Computed values

Task: estimate the r²SCAN+D3(BJ)-ATM result for the (11-20) surface of InTeS2 (R-3m) (5.7 Å film).
Answer: computed VBM–CBM gap 0.00 eV